First-principles data

GGA-PBEsol run on ordered NaSe0.25S0.75 in No. 156 finished: formation energy = -0.83 eV per atom
r²SCAN run on Ge11Si in No. 115, neutral Cu in an interstitial position, 24 atoms/cell finished: largest shift of a host atom = 0.071 Å
LDA run on Ca2Ag2Al3Ga3 in C2 (remark: doubtful: it includes the strain energy of another functional's geometry) finished: energy of mixing from CaAgGa3 and CaAgAl3 in the I4mm structure = -50.42 meV/atom
LDA run on AlFeNaH6 in No. 149, neutral O in an interstitial position, 72 atoms/cell finished: net spin moment of the cell = 2 μB
r²SCAN run on CoZrSi in No. 62, Ta-on-Zr substitution, 1/8 substitution finished: lattice constant a = 6.413 Å, lattice constant b = 3.810 Å, lattice constant c = 7.077 Å, mean distance from the doped site to its 16 nearest neighbours = 2.951 Å, change in volume per atom = -1.519 %
GGA-PBEsol run on HfZrTa2Ge2 in I4mm, V substituting for Ta, 1 in 10 finished: substitution energy = -0.17 eV
HSE06 run on CuCr4Te8 in No. 216 finished: calculated band gap = 0.00 eV
GGA-PBEsol run on CoMg15 in No. 187 finished: density of states within about 0.4 eV of the Fermi level = 0.525 states/eV per atom, spin polarisation near the Fermi level = -25.77 %, largest spin moment on one atom = 1.028 μB
rigid-ion Morse (force field) run on BaSr5O6 in C2/m, (010) surface, 16.5 Å film finished: surface energy = 1.13 J/m²
r²SCAN run on Al4Ni2Co(0001) in No. 166, 12.9 Å thick film finished: mean distance to the nearest neighbour = 2.422 Å, distance between the film's outermost nuclei = 11.30 Å, shortest distance between two atoms = 2.401 Å
HSE06 run on PdTa in No. 129, As-on-Ta substitution, 1/16 substitution finished: density of states within about 0.4 eV of the Fermi level = 0.359 states/eV per atom
r²SCAN run on ordered Mg0.5Cd0.5Te in No. 160, Bi-on-Mg substitution (site 1 of 2), 1/8 substitution finished: lattice constant a = 4.645 Å, lattice constant c = 45.20 Å, mean distance from the doped site to its 4 nearest neighbours = 3.141 Å, change in volume per atom = 1.942 %
GGA-PBEsol run on PdBaGeSi2 in No. 107 finished: elastic constant C33 = 135.6 GPa, elastic constant C44 = 56.96 GPa, Poisson's ratio (Hill average) = 0.262, longitudinal speed of sound in a polycrystal = 4.911 km/s, transverse speed of sound in a polycrystal = 2.790 km/s, elastic Debye temperature = 340.6 K
HSE06 run on MoHfN2 in No. 187 finished: bulk modulus = 262 GPa
PET-OMat-S (machine-learned potential) run on LaNiAu2 in Cmcm (remark: without LO-TO splitting) finished: highest zone-center phonon frequency = 173 cm⁻¹
GGA-PBEsol run on ZnBa, (110) slab, t ≈ 11 Å, outermost Ba atoms replaced with Ca finished: density of states within about 0.2 eV of the Fermi level = 0.727 states/eV per atom
r2SCAN+D3(BJ)-ATM run on IrO2 in Pa-3, P substituting for O, 1 in 16 finished: density of states within about 0.4 eV of the Fermi level = 0.577 states/eV per atom
LDA run on InCsBr3 in No. 148 finished: calculated widest gap near the Fermi level = 0.781 eV, calculated gap between filled and empty levels = 0.781 eV
r²SCAN run on TiAl3-type Pd3In in I4/mmm, Pt substituting for Pd (site 1 of 2), 1 in 24 finished: lattice constant a = 4.118 Å, lattice constant c = 7.548 Å, mean distance from the doped site to its 12 nearest neighbours = 2.831 Å, change in volume per atom = 0.092 %
HSE06 run on CaRuB in P4/nmm (remark: doubtful) finished: bulk modulus = 45 GPa
GGA-PBEsol run on Ca3Pt2Au in Cmmm, (100) surface, 7.4 Å film finished: surface energy = 0.79 J/m²
mTASK run on Nb2TaSiC4 in No. 156 finished: density of states within about 0.4 eV of the Fermi level = 0.364 states/eV per atom
HSE06 run on LiNa2PSe4(100) in No. 82, 7.1 Å thick film finished: calculated smallest direct gap = 2.955 eV
HSE06 run on Mo3TaS4Te4 in No. 6, Sb-on-Te substitution (site 3 of 4), 1/8 substitution (remark: doubtful: it includes the strain energy of another functional's geometry) finished: substitution energy = 1.07 eV